1. hexagonal C2GdNb in P6_3/mmc: r²SCAN energetic preference for ferromagnetism over the lowest-lying alternative ordering 19 meV per magnetic atom
2. triclinic AgCuF5 in P-1: r²SCAN energetic preference for ferromagnetism over the lowest-lying alternative ordering -116 meV per magnetic atom
3. triclinic Cr9K2NiS16 in P-1: r²SCAN (remark: the magnetic order is undecided) energetic preference for ferromagnetism over the lowest-lying alternative ordering -13.1 meV per magnetic atom
4. monoclinic Cl5Mn4N in C2/m: r2SCAN+U+rVV10 energetic preference for ferromagnetism over the lowest-lying alternative ordering -126 meV per magnetic atom
5. orthorhombic CoO4Re in Cmmm: r2SCAN+U+rVV10 energetic preference for ferromagnetism over the lowest-lying alternative ordering -39.7 meV per magnetic atom
6. FeOsO4 in I41md: r2SCAN+U energetic preference for ferromagnetism over the lowest-lying alternative ordering -110 meV per magnetic atom
7. monoclinic Li2Ni2O6Te in C2/m: r2SCAN+U energetic preference for ferromagnetism over the lowest-lying alternative ordering -4.9 meV per magnetic atom
8. monoclinic Mn2NaO6Sc in P2_1/m: r²SCAN energetic preference for ferromagnetism over the lowest-lying alternative ordering -5 meV per magnetic atom